[harmonic transition-state theory on r2SCAN+rVV10//rev-vdW-DF2] reaction Ru(EtCp)(dmpd)* → Ru(dmpd)* + (EtCp)* on Ru(0001) precovered with 10.1 H per nm², 1.59 nm² cell, dmpd: 2,4-dimethylpentadienyl (remark: the same calculation in rev-vdW-DF2 missed its lab check on clean surfaces' barriers; the layer rearranges into a higher form than its reference, and a lower one may exist; the search may have missed a lower arrangement of the layer; DFT didn't follow the whole path; the saddle is mainly another motion than the bond's breaking; may be too fast, as any rise to the separated fragments isn't counted): log10 of the forward rate constant in s⁻¹ (200 °C) = -3.0, log10 of the forward rate constant in s⁻¹ (300 °C) = -0.2, log10 of the forward rate constant in s⁻¹ (400 °C) = 1.7